r2SCAN+rVV10 on rev-vdW-DF2 geometries gives an ordered monolayer of the amine C12H27N (R-NH2 → RNH2*, R = dodecyl) on bare TiN(100) surface (coverage 3.2 molecules nm⁻², 2 per surface cell) (remark: this kind of calculation missed its lab check; such changes were mostly too negative) a change in work function on coating of -1.59 eV.

optB88-vdW on rev-vdW-DF2 geometries gives an ordered monolayer of the carboxylic acid C13H10O2 (R-COOH → RCOO* + ½ H2, R = biphenyl-4-yl) on pristine (110) facet of W (coverage 3.54 molecules nm⁻², 1 per surface cell) (remark: this kind of calculation missed its lab check; such changes were mostly too negative; noisy by about 0.05 eV; a carboxylate has bent over, and binds through its carbon too) a change in work function on coating of -0.96 eV.

r2SCAN+rVV10 on rev-vdW-DF2 geometries predicts that an ordered monolayer of the phosphonic acid C11H25O3P (R-PO(OH)2 → RPO3H* + ½ H2, R = undecyl) on pristine (100) facet of Cu (coverage 4.51 molecules nm⁻², 2 per surface cell) (remark: this kind of calculation missed its lab check; such changes were mostly too negative) has a change in work function on coating of -0.87 eV.

optB88-vdW on rev-vdW-DF2 geometries predicts that an ordered monolayer of the thiol C12H23F3S (R-SH → RS* + H*, R = 12,12,12-trifluorododecyl, H* on a surface anion) on bare (-111) surface of the monoclinic polymorph of HfO2 (coverage 4.58 molecules nm⁻², 2 per surface cell) (remark: this kind of calculation missed its lab check; such changes were mostly too negative; protons moved, so the layer isn't quite the equation's product) has a change in work function on coating (the step in the vacuum level, with no band bending) of 1.71 eV.

optB88-vdW on rev-vdW-DF2 geometries predicts that an ordered monolayer of the thiol C18H38S (R-SH → RS* + ½ H2, R = octadecyl) on pristine (111) facet of Ir (coverage 3.93 molecules nm⁻², 1 per surface cell) (remark: this kind of calculation missed its lab check; such changes were mostly too negative; noisy by about 0.05 eV) has a change in work function on coating of -1.95 eV.

rev-vdW-DF2 predicts that an ordered monolayer of the thiol C8H18S (R-SH → RS* + H*, R = octyl, H* on a surface anion) on bare AlN(10-10) surface (coverage 4.32 molecules nm⁻², 2 per surface cell) (remark: this kind of calculation missed its lab check; such changes were mostly too negative) has a change in work function on coating (the step in the vacuum level, with no band bending) of -0.37 eV.

rev-vdW-DF2 gives an ordered monolayer of the alcohol C12H26O (R-OH → RO* + H*, R = dodecyl, H* on a surface anion) on bare α-Al2O3(0001) (2.56 molecules per nm², 1 per cell) (remark: this kind of calculation missed its lab check; such changes were mostly too negative) a change in work function on coating (the step in the vacuum level, with no band bending) of 0.82 eV.

rev-vdW-DF2 predicts that an ordered monolayer of the phosphonic acid C4H11O3P (R-PO(OH)2 → RPO3H* + ½ H2, R = butyl) on pristine (0001) facet of Co (coverage 4.76 molecules nm⁻², 1 per surface cell) (remark: this kind of calculation missed its lab check; such changes were mostly too negative) has a change in work function on coating of -1.73 eV.

optB88-vdW on rev-vdW-DF2 geometries predicts that an ordered monolayer of the amine C18H39N (R-NH2 → RNH2*, R = octadecyl) on bare Cu2O(111) surface (coverage 3.23 molecules nm⁻², 1 per surface cell) (remark: this kind of calculation missed its lab check; such changes were mostly too negative; a non-stoichiometric surface may be more stable; includes a rearrangement of the surface) has a change in work function on coating (the step in the vacuum level, with no band bending) of -2.47 eV.

BEEF-vdW on rev-vdW-DF2 geometries gives an ordered monolayer of the thiol C10H5F17S (R-SH → RS* + ½ H2, R = 1H,1H,2H,2H-perfluorodecyl) on pristine (110) facet of Ta (coverage 2.61 molecules nm⁻², 1 per surface cell) (remark: this kind of calculation missed its lab check; such changes were mostly too negative) a change in work function on coating of -0.69 eV.

rev-vdW-DF2 predicts that an ordered monolayer of the carboxylic acid C3H6O2 (R-COOH → RCOO* + ½ H2, R = ethyl) on pristine (110) facet of Mo (coverage 4.09 molecules nm⁻², 2 per surface cell) (remark: this kind of calculation missed its lab check; such changes were mostly too negative; a carboxylate has bent over, and binds through its carbon too) has a change in work function on coating of -0.89 eV.

BEEF-vdW on rev-vdW-DF2 geometries gives an ordered monolayer of the phosphonic acid C2H7O3P (R-PO(OH)2 → RPO3H* + H*, R = ethyl, H* on a surface anion) on pristine anatase TiO2(101) (coverage 3.45 molecules nm⁻², 2 per surface cell) (remark: this kind of calculation missed its lab check; such changes were mostly too negative) a change in work function on coating (the step in the vacuum level, with no band bending) of -1.43 eV.